DFT results

r²SCAN predicts that SrSO3 (space group P21/m, No. 11) has a volume per atom of 14 Å³/atom.